Compound, Symmetry, Case, experiment, Method, Remark, Result
Ge1 Mg1 N2, "Cm, no. 8", -, -, vdW-DF2, -, lowest zone-centre optic mode frequency (negative when imaginary) 142.2 cm-1
Mg-Nb compound Mg3Nb2, "R-3m, no. 166", -, -, DFT (PBEsol), -, ΔHf 0.22 eV atom⁻¹
rock-salt YN, Fm-3m, +3% uniaxial strain along [001], unstrained YN (Fm-3m): band gap 1.5 eV, DFT (PBEsol), doubtful: the gap is so narrow that the bands may be crossed or inverted, calculated band gap 0.03 eV
niobium molybdenum carbide NbMo2C, "Cmcm, no. 63", lattice parameters set to NbV2C values, -, DFT-LDA, -, DOS within ~0.2 eV of EF 0.542 states/eV per atom
Sr2MnO2Cl2, I4/mmm, -, -, PBEsol+SOC, -, magnetization M 0.66 Bohr magnetons per atom
Hf2Cr3Mn, R-3m, +3.6% uniaxial strain along [11-20], -, PET-OMat-S (machine-learned potential), -, V/N 14.8 Å^3/atom
titanium arsenide TiAs, "P63/mmc, no. 194", +4.5% strain applied along the [11-20] axis, -, SevenNet-l3i5 (machine-learned potential), -, V/N 17.7 Å^3/atom
ordered Mg0.5Cd0.5Te, "P-4m2, no. 115", "+3% biaxial strain in (001), no Poisson relaxation", -, DFT-LDA, -, calculated Eg (direct) 1.196 eV
Au1 Cu1 Hg1 S4 Sn1, "I-4, no. 82", -, -, HSE06 hybrid DFT, -, me* 0.07 m0
Ge1 La1 P1 Rh2, "I4mm, no. 107", -, -, PET-OMAD-S (machine-learned potential), without LO-TO splitting, highest Γ-point phonon frequency 301 cm-1
Pd2CuAl3, P-3m1, -, -, vdW-DF, -, DOS within ~0.2 eV of EF 0.233 states/eV per atom
As1 Br1 Cd1 S2, "C2/m, no. 12", -, -, DFT (PBEsol), -, V/N 22.7 Å^3/atom
potassium strontium cadmium sulfide K2SrCd2S4, "C2/m, no. 12", -, -, HSE06 hybrid DFT, -, calculated band gap 2.66 eV
Mn2Fe3, Fmmm, -, -, AM05, -, DOS within ~0.2 eV of EF 1.319 states/eV per atom; spin polarization near EF 46.88 %; maximum local spin moment 2.212 Bohr magnetons
CsRbV2N4, F-43m, -, -, DFT (PBEsol), doubtful, static dielectric constant ε0 63.8
lanthanum oxide LaO2, "C2/m, no. 12", -, -, MS0, doubtful: it includes the strain energy of another functional's geometry, ΔHf -3.18 eV atom⁻¹
ordered K2S0.5Se0.5, "P4/mmm, no. 123", -, -, HSE06 hybrid DFT, -, me* 0.35 m0
ordered YSc0.5In0.5N2, "Cmmm, no. 65", P = 2 GPa, -, DFT (PBEsol), -, V/N 13.0 Å^3/atom
Hf-Ti-Ag-Cu compound HfTiAgCu, "P4mm, no. 99", -, -, HSE06 hybrid DFT, -, DOS within ~0.2 eV of EF 0.442 states/eV per atom; ⟨vF⟩ 4.716 10⁵ m/s
Bi3SbO2S4, Cm, -, -, r2SCAN meta-GGA, -, static dielectric constant ε0 90.5
V-Al compound V2Al, "I4/mmm, no. 139", -, -, r2SCAN meta-GGA, -, ab-plane electron-phonon resistivity at 300 K 20.56 uOhm cm; c-axis ρe-ph at 300 K 112.8 uOhm cm; λ 0.429; mean free path le of conduction electrons at 300 K 3.993 nm
rubidium tin arsenide RbSnAs, "P3m1, no. 156", -, -, PET-MAD-S 1.6 (machine-learned potential), -, V/N 33.5 Å^3/atom
Ge1 Pd6 Si2, "P-6, no. 174", -, -, r2SCAN meta-GGA, -, V/N 14.4 Å^3/atom
W-Pd compound WPd3, "I4/mmm, no. 139", P = 5 GPa, -, SG4, -, V/N 14.3 Å^3/atom